According to r2SCAN+rVV10, ZnMg₂CdS₃Se in Cm has a formation energy per atom of -1.24 eV atom⁻¹.